compound; space group; system; functional; remark; ρ_film (5 nm, 295 K) [μΩ cm]; ρ_film (10 nm, 295 K) [μΩ cm]; ρ_film (20 nm, 295 K) [μΩ cm]
MoB; No. 141; (111) surface orientation, in-plane transport direction orthogonal to [1-10], no grain boundaries, purely diffuse surface scattering; r²SCAN + a Boltzmann size-effect model; "not checked against measurements; its bulk resistivity comes from a calculation that missed its lab check"; 30.3; 23.4; 19.7
Pd3Be; No. 63; (110) surface orientation, in-plane transport direction orthogonal to [1-10], no grain boundaries, purely diffuse surface scattering; r²SCAN + a Boltzmann size-effect model; "not checked against measurements; its bulk resistivity comes from a calculation that missed its lab check"; 25.3; 16.6; 12.0
LuCu2; Imma; (010) top surface, current in that plane and perpendicular to [100], single crystal with fully diffuse surfaces; r²SCAN + a Boltzmann size-effect model; "not checked against measurements; its bulk resistivity comes from a calculation that missed its lab check"; 41.0; 34.0; 30.2
TaIr; No. 51; (010) single crystal, transport along [001], fully diffuse surface scattering (p = 0); PBEsol + a Boltzmann size-effect model; "not checked against measurements; its bulk resistivity comes from a calculation that missed its lab check; the lattice has imaginary phonons at 295 K in one or more functionals"; 32.4; 29.2; 27.6
C14 YOs2; No. 194; (0001) single crystal, transport along [11-20], fully diffuse surface scattering (p = 0); PBEsol + a Boltzmann size-effect model; "not checked against measurements; its bulk resistivity comes from a calculation that missed its lab check; the phonons aren't converged; the lattice has imaginary phonons at 295 K in one or more functionals; the mean free path is too short for Boltzmann transport to be reliable"; 96.3; 91.2; 88.7